First-principles data

When moissanite-6H (silicon carbide) (biaxially strained by +1.2% in the (11-20) plane) is calculated with Tersoff (force field), the energy relative to the unstrained cell is 4.922 meV/atom and the mean in-plane stress, positive in tension is 6.237 GPa.

We ran r²SCAN on AlGaPSb [Pmm2] (biaxially strained by +1% in the (010) plane) and found that its energy relative to the unstrained cell is 2.215 meV/atom and its mean in-plane stress, positive in tension is 1.430 GPa.

We ran PET-OMAD-S (machine-learned potential) on ZnMgSe2 [P3m1] ((0001)-plane biaxial strain: +2.4%, cell clamped out of plane) and found that its energy relative to the unstrained cell is 9.958 meV/atom and its mean in-plane stress, positive in tension is 2.586 GPa.

We ran rVV10 on Ge4STeSe2 [Pm] (biaxially strained by -1% in the (001) plane) and found that its energy relative to the unstrained cell is 1.400 meV/atom and its mean in-plane stress, positive in tension is -0.876 GPa.

When BaSrTi2O6 (BST50) [Cm] (uniaxial [100] strain of +1%) is calculated with rigid-ion Morse (force field) (remark: doubtful), the energy relative to the unstrained cell is 0.947 meV/atom and the uniaxial stress, positive in tension is 2.386 GPa.

When Ni3PtGe2Si2 [P4mm] ((001)-plane biaxial strain: -3%, cell clamped out of plane) is calculated with SevenNet-l3i5 (machine-learned potential), the energy relative to the unstrained cell is 21.56 meV/atom and the mean in-plane stress, positive in tension is -9.162 GPa.

When TiZrLaKO6 [I-4] (biaxially strained by +1.5% in the (001) plane) is calculated with r²SCAN, the energy relative to the unstrained cell is 5.177 meV/atom and the mean in-plane stress, positive in tension is 4.484 GPa.

We ran PBEsol on ScGaAl2N4 [P4mm] (-1% uniaxial strain along [100]) and found that its energy relative to the unstrained cell is 1.295 meV/atom and its uniaxial stress, positive in tension is -4.402 GPa.

When NiAs-type titanium monoantimonide [P6_3/mmc] (uniaxial [0001] strain of +2%) is calculated with PET-OMat-S (machine-learned potential), the energy relative to the unstrained cell is 1.867 meV/atom and the uniaxial stress, positive in tension is 1.357 GPa.

We ran PET-OMat-S (machine-learned potential) on Al3Ga3As5Sb [P3m1] (biaxially strained by -2% in the (0001) plane) and found that its energy relative to the unstrained cell is 8.652 meV/atom and its mean in-plane stress, positive in tension is -2.881 GPa.

We ran MACE-MPA-0 (machine-learned potential) on SnGeSiSe6 [P2] ((100)-plane biaxial strain: +1.6%, cell clamped out of plane) and found that its energy relative to the unstrained cell is 3.851 meV/atom and its mean in-plane stress, positive in tension is 0.945 GPa.

When TiS2 (titanium(IV) sulfide) [P-3m1] (biaxially strained by +3% in the (0001) plane) is calculated with r2SCAN+rVV10, the energy relative to the unstrained cell is 17.99 meV/atom and the mean in-plane stress, positive in tension is 4.921 GPa.

We ran PET-OMAD-S (machine-learned potential) on Sr3Ca3Au2Hg2 [Amm2] (+1% biaxial strain in the (001) plane) and found that its energy relative to the unstrained cell is 0.911 meV/atom and its mean in-plane stress, positive in tension is 0.507 GPa.

When FeNi3 [Pmmn] (applied [100]–[001] shear of +3%) is calculated with MACE-MPA-0 (machine-learned potential), the energy relative to the unstrained cell is 2.362 meV/atom and the shear stress is 2.251 GPa.

We ran SevenNet-l3i5 (machine-learned potential) on ScGeSe2I [I-4m2] (-2.4% biaxial strain in the (001) plane) and found that its energy relative to the unstrained cell is 7.362 meV/atom and its mean in-plane stress, positive in tension is -1.620 GPa.

When InGa2N3 [Cm] (-1% biaxial strain in the (100) plane) is calculated with SevenNet-0 (machine-learned potential), the energy relative to the unstrained cell is 2.139 meV/atom and the mean in-plane stress, positive in tension is -2.636 GPa.